At the r2SCAN with semicore states level, an O atom (bonded to 1 In and 3 Zn at 1.92 to 2.24 Å) in amorphous In-Zn oxide (In:Zn = 1:3) (defect-free, quenched sample 3) (remark: such values missed their lab check; a learned potential made the glass) shows a quadrupole coupling C_Q of ¹⁷O of 2.59 MHz.
According to transition-state theory on r2SCAN+rVV10, the reaction MoO2Cl2 → MoO2Cl* + Cl* at a full inhibitor layer of 3-hexyne (bound by hexyne → C6H9* + ½ H2; 3.0 per nm²), less one molecule per cell, on clean platinum (111) surface (10 Pa gas pressure, 1.67 nm² cell) (remark: not checked against measurements; from a constrained structure, not a true saddle; with estimated vibrations) has a Arrhenius activation energy of the reaction from the adsorbed state (400 °C) of 0.22 eV, a log10 of the prefactor of the reaction from the adsorbed state in s⁻¹ (400 °C) of 13.2, a log10 of the rate constant of the reaction from the adsorbed state in s⁻¹ (400 °C) of 11.6, a log10 of the reverse rate constant in s⁻¹ (400 °C) of 11.1 and a log10 of the forward rate per site in s⁻¹, ignoring the reverse reaction (400 °C) of 4.2.